DFT results

zirconia [P4$_{2}$/nmc], +1.5% biaxial strain in the (110) plane, other dimensions held by GW (G₀W₀@PBE) → calculated E$_{g}$^dir 5.519 eV; vs lab value: ZrO2 (tetragonal, P42/nmc): smallest direct gap = 5.87 eV (film, nanostructure, 5 nm layers in Al2O3 nanolaminate, Al2O3 absorption subtracted, optical transmission and reflection)
Sr$_{2}$TiNbO$_{6}$ (strontium titanium niobium oxide) [P4/mmm], -3% biaxial strain in the (001) plane by MACE-MPA-0 (machine-learned potential) → frequency of the lowest Γ-point optical mode (negative values denote imaginary frequencies) -142.3 cm-1
CaAl2HfO6 [Imm2], at 12 GPa by PBE → first-shell Ca bond distance (max.) 2.355 Å, dilatation ΔV/V -6.042 %
titanium diboride [P6/mmm], on the lattice of HfB2 by PBEsol → resistivity–mean free path product in the basal plane 23.61 10⁻¹⁶ Ω m², ρλ figure of merit for c-axis transport 27.26 10⁻¹⁶ Ω m²
Bi$_{2}$OTe$_{2}$ [P4/nmm] by PBE+D3(BJ) → shear modulus (VRH average) 17.18 GPa, Young's modulus (Voigt–Reuss–Hill average) 46.72 GPa, elastic stiffness coefficient c$_{11}$ 98.25 GPa, elastic stiffness coefficient c$_{12}$ 52.95 GPa, elastic stiffness coefficient c$_{13}$ 37.63 GPa
Si$_{2}$GeSn [P$\bar{4}$m2], +1.2% biaxial strain in the (001) plane by LDA → frequency of the lowest Γ-point optical mode (negative values denote imaginary frequencies) 73.03 cm-1
AlB$_{3}$N$_{4}$ [Imm2] by r²SCAN+D3(BJ) → first-shell Al bond distance (max.) 1.687 Å
In$_{3}$LiAs$_{2}$Se$_{2}$ [P$\bar{4}$m2] by PET-OMAD-S (machine-learned potential) → bulk modulus 40 GPa
RuPdNi$_{2}$Ge$_{4}$ (ruthenium palladium nickel germanide) [Pm] by LDA (remark: doubtful: the average over energy may be far from the value at the Fermi level itself, and can even change the other way) → average DOS within approximately ±0.2 eV of the Fermi level 0.326 states/eV per atom
YAl$_{2}$N$_{3}$ (yttrium aluminum nitride) [P3m1] by PBEsol → E$_{f}$ -1.30 eV/atom
trigonal LaPIn2O6 [P-3m1, trigonal] by WC → calculated energy gap 0.79 eV
MgCdZnTe3 [P3m1] by r2SCAN → average volume per atom 32.5 Å³/atom
Ag$_{2}$ZrWS$_{6}$ (silver zirconium tungsten sulfide) [R3] by rev-vdW-DF2 (remark: doubtful: the gap is so narrow that the bands may be inverted) → hole effective mass (harmonic mean over directions) 0.876 m₀
calcite-type manganese carbonate by HSEsol → calculated energy gap 5.36 eV
delta-molybdenum mononitride [P6$_{3}$mc], -3.6% biaxial strain in the (0001) plane by PBE → out-of-plane strain normal to (0001) 2.288 %
Sr$_{2}$ScTaO$_{6}$ (strontium scandium tantalum oxide) [P4/mmm] by MACE-MPA-0 (machine-learned potential) → bulk modulus 153 GPa